Simulation summary

- TiO2(112) [I41/amd] on a KH(110) substrate: r2SCAN+rVV10 with HSE06 band edges VBO (TiO2 relative to KH) -2.19 eV, CBO (TiO2 relative to KH) -3.10 eV
- junction between InGaAs (In content 31.25%) and In0.75Al0.125Ga0.125As0.0625P0.9375 (substrate: InP(001)): HSE06+SOC CBO (In0.75Al0.125Ga0.125As0.0625P0.9375 relative to In0.3125Ga0.6875As) 0.433 eV, VBO (In0.3125Ga0.6875As relative to In0.75Al0.125Ga0.125As0.0625P0.9375) 0.456 eV, calculated band gap of In0.3125Ga0.6875As 0.589 eV, calculated band gap of In0.75Al0.125Ga0.125As0.0625P0.9375 1.48 eV
- Ia-3 Sc2O3(110) on Pmc21 ScAlN2(010) [wurtzite (10-10)], fit 2: r2SCAN+rVV10 with HSE06 band edges VBO (Sc2O3 relative to ScAlN2) -1.95 eV, CBO (Sc2O3 relative to ScAlN2) -0.479 eV
- 1L phosphorene/Rh(111): r2SCAN+rVV10 (remark: the sheet didn't stay whole) unrelaxed work of separation W_sep 3.68 J m⁻², interfacial separation d_int 1.92 Å, work function Φ of the contact 5.19 eV, vacuum-level shift ΔE_vac upon sheet adsorption -0.683 eV
- Ia-3 In2O3(100) on Cmcm CaSO4(010): r2SCAN+rVV10 with HSE06 band edges VBO (In2O3 relative to CaSO4) 0.282 eV, CBO (In2O3 relative to CaSO4) -5.33 eV
- InSb/In0.75Al0.25Sb on InSb(001): HSE06+SOC CBO (In0.75Al0.25Sb relative to InSb) 0.255 eV, VBO (InSb relative to In0.75Al0.25Sb) 0.0545 eV, calculated band gap of InSb 0.0771 eV, calculated band gap of In0.75Al0.25Sb 0.387 eV
- CdP2(100)/SrTiO3(110) interface: r2SCAN+rVV10 separation work 0.830 J m⁻², shortest distance across the interface 2.22 Å, interface dipole 0.423 eV
- PtCoO2(01-12)/ZnGa2O4(110) interface: r2SCAN+rVV10 (remark: this method failed a lab check: work of separation) separation work 1.40 J m⁻²
- Sb(0001) on Ta2C(01−12) (anti-CdI2 structure): r2SCAN+rVV10 ideal work of separation (W_sep) 1.40 J m⁻², contact angle (CA) 0 deg, equilibrium interface separation deq 2.35 Å
- LaOCl on BiOI: HSE06 with r2SCAN's spin-orbit shift calculated band gap of BiOI 2.01 eV, calculated band gap of LaOCl 5.90 eV
- Pt(100) contact to AlInAs2(001) [zincblende (100)]: r2SCAN+rVV10 with HSE06 band edges (remark: this method failed a lab check: a barrier's change between two metals on one substrate) φBn 0.531 eV, φBp 0.867 eV
- MoC(11-20) contact to CaPtF6(01-12): r2SCAN+rVV10 with HSE06 band edges (remark: this method failed a lab check: a barrier's change between two metals on one substrate) φBn 1.04 eV, φBp 3.61 eV